Crystal & Space group & System & experimental value & Functional & Computed band gap [eV] \\
\hline
SrGeTe$_{2}$ & P4/mmm & - & - & HSE & 1.23 \\
iron monoboride & Cmcm & spin-parallel state & FeB (Pnma): band gap 0 eV (a metal, no gap) & DFT-LDA & 0.00 \\
Nb4Mo2Si3Ge & Amm2 & - & - & rev-vdW-DF2 & 0.00 \\
HfV$_{2}$C$_{2}$ & Immm & at the lattice parameters of TiV$_{2}$C$_{2}$ & - & LAK & 0.00 \\
SrPtGe$_{3}$ & I4mm & -4.5% isotropic strain within the (001) plane & unstrained SrPtGe3 (BaNiSn3 type, I4mm): band gap 0 eV (a metal, no gap) & rev-vdW-DF2 & 0.00 \\
Li$_{3}$PtPd$_{8}$ & R$\bar{3}$m & - & - & PBEsol+DMFT & 0.00 \\
HgGeO₃ & R3̄c, no. 167 & - & - & HSE & 1.62 \\
Ba$_{2}$PbTe$_{3}$ & P$\bar{3}$m1 & - & - & r²SCAN0 & 3.14 \\
FeCo$_{2}$Al$_{3}$ & I4/mmm & ordered I4/mmm structure with 67% unlike-atom pairs & - & HSE & 0.00 \\
tin dioxide & Pbca & - & SnO2 (P42/mnm): band gap 3.5 eV (approximate) & rSCAN & 1.99 \\
TaMo6 & Fmmm & - & - & HSEsol & 0.00 \\
ZrTi$_{2}$Zn$_{3}$ & P4/mmm & - & - & r²SCAN & 0.00 \\